Compound	Symmetry	Case	Functional	Result
ZnInGaO4	R3m	interstitial Fe, ordered model, charge +3, 5 unpaired electrons	r²SCAN	d(Fe–O) for the 3 closest O atoms 1.99 angstrom; force constant k of the Fe–O stretch (3 nearest O atoms) 4.6 eV/Å²; d(Fe–O) for the 4th nearest O atom 2.19 angstrom; Fe–O stretching force constant for the 4th nearest O atom -0.3 eV/Å²; distance from Fe to each of its 5th through 6th closest O neighbors 2.21 angstrom; Fe–O stretching force constant for the 5th to 6th nearest O atoms -0.5 eV/Å²
bixbyite In$_{2}$O$_{3}$	Ia-3	interstitial iron, charge state +2, 4 unpaired electrons	GGA-PBEsol	d(Fe–O) for the 3 closest O atoms 1.90 angstrom; minimum iron–indium separation r$_{min}$ 2.49 angstrom
rutile SnO2	P42/mnm	Fe on Sn's site, charge +1, 3 unpaired electrons	r²SCAN	d(Fe–O) for the 4 closest O atoms 1.89 angstrom; force constant k of the Fe–O stretch (4 nearest O atoms) 4.3 eV/Å²; distance from Fe to each of its 5th through 6th closest O neighbors 1.93 angstrom; Fe–O stretching force constant for the 5th to 6th nearest O atoms 2.3 eV/Å²
corundum (Al$_{2}$O$_{3}$)	-	substitutional iron impurity at the aluminum site, neutral charge state, spin magnetic moment 5 μ$_{B}$	HSE	d(Fe–O) for the 3 closest O atoms 1.91 angstrom; force constant k of the Fe–O stretch (3 nearest O atoms) 9.1 eV/Å²; distance from Fe to each of its 4th through 6th closest O neighbors 2.07 angstrom; Fe–O stretching force constant for the 4th to 6th nearest O atoms 2.7 eV/Å²
MgO	Fm-3m	Fe on Mg's site, charge +1, 5 unpaired electrons	r²SCAN	d(Fe–O) for the 6 closest O atoms 2.05 angstrom; force constant k of the Fe–O stretch (6 nearest O atoms) 2.6 eV/Å²
monoclinic Ga$_{2}$O$_{3}$	-	substitutional iron impurity at the gallium site, uncharged, at the octahedral gallium position, 5 unpaired e⁻	r²SCAN	distance from Fe to each of its 5th through 6th closest O neighbors 2.14 angstrom; Fe–O stretching force constant for the 5th to 6th nearest O atoms 1.0 eV/Å²
monoclinic HfO$_{2}$	P2$_{1}$/c	interstitial iron, charge state +3, 3 unpaired electrons	HSE	distance from Fe to each of its 5th through 6th closest O neighbors 2.58 angstrom; Fe–O stretching force constant for the 5th to 6th nearest O atoms -1.3 eV/Å²